Computed values

Crystal	Symmetry	System	Functional	Remark	Result
Cu₂SiSe₃	Imm2	neutral selenium antisite on the copper site (Se_{Cu}), 30-atom cell	HSEsol	-	mean density of states in a window of roughly ±0.4 eV centred on E_F 0.205 states/eV per atom
rock salt chromium(III) nitride	Fm-3m	lithium dopant on a chromium site (Li_{Cr}), 1 in 16	PBEsol	not the ground state	mean density of states in a window of roughly ±0.4 eV centred on E_F 0.954 states/eV per atom; DOS spin polarization near E_F 49.24 %; M_tot per cell 26.22 μB; highest spin magnetic moment among all atomic sites 1.638 μB
Zn₄Pt₂La₃	C2/m	neutral interstitial oxygen (Oᵢ), 27-atom cell	PBEsol	-	mean density of states in a window of roughly ±0.4 eV centred on E_F 0.629 states/eV per atom
Y₆SbP₂Se₃	P-1	arsenic dopant on a phosphorus site (As_{P}), 1 in 6	mBEEF	-	mean density of states in a window of roughly ±0.4 eV centred on E_F 0.317 states/eV per atom
dinickel boride	I4/mcm	iron dopant on a nickel site (Fe_{Ni}), 1 in 16	PBEsol	-	mean density of states in a window of roughly ±0.4 eV centred on E_F 0.675 states/eV per atom; DOS spin polarization near E_F -7.65 %; M_tot per cell 2.106 μB; highest spin magnetic moment among all atomic sites 1.568 μB
CaCu6O8	Fm-3m	Cl substituting for O, 1 in 32	r2SCAN	-	mean density of states in a window of roughly ±0.4 eV centred on E_F 0.450 states/eV per atom
AgTeCl₅F	I4mm	-	HSE06	-	mean density of states in a window of roughly ±0.4 eV centred on E_F 0.142 states/eV per atom
GaAlAg₄Y₆	C2/m	-	optB88-vdW	-	mean density of states in a window of roughly ±0.4 eV centred on E_F 0.884 states/eV per atom
PbPdYb	P-62m	gold dopant on a palladium site (Au_{Pd}) (next to 3 Pb and 6 Yb), 16.7% Au	PBEsol	doubtful: the average over energy may be far from the value at the Fermi level itself, and can even change the other way	mean density of states in a window of roughly ±0.4 eV centred on E_F 4.568 states/eV per atom
Nb₂SnZr₇C₄N₆	Cm	far pair	PBEsol	-	mean density of states in a window of roughly ±0.4 eV centred on E_F 0.294 states/eV per atom
AlInMg₆	P4/mmm	silver dopant on a magnesium site (Ag_{Mg}) (next to 2 Al, 2 In and 8 Mg), 4.17% Ag	HSEsol	-	mean density of states in a window of roughly ±0.4 eV centred on E_F 0.349 states/eV per atom
IrMo₃	Pm-3n	-	optB88-vdW	-	mean density of states in a window of roughly ±0.4 eV centred on E_F 1.113 states/eV per atom
MoPd5Ag2	I4/mmm	-	r2SCAN	-	mean density of states in a window of roughly ±0.4 eV centred on E_F 0.697 states/eV per atom
AgInSe2	R-3m	Mn substituting for Ag, 1 in 7	HSE06	-	mean density of states in a window of roughly ±0.4 eV centred on E_F 0.078 states/eV per atom; DOS spin polarization near E_F -0.21 %; M_tot per cell 5.045 μB; highest spin magnetic moment among all atomic sites 4.571 μB
Al₃InZn₄Sr₂	P-4m2	neutral interstitial aluminum (Alᵢ), 30-atom cell	HSE06	-	mean density of states in a window of roughly ±0.4 eV centred on E_F 0.277 states/eV per atom
Sn₄IrNi₃La₂	P-4m2	-	r2SCAN	-	mean density of states in a window of roughly ±0.4 eV centred on E_F 0.617 states/eV per atom